DFT results

B2NP (space group Pmc21), +3.6% biaxial strain in the (001) plane / r²SCAN0 / theoretical VBM–CBM gap: 2.61 eV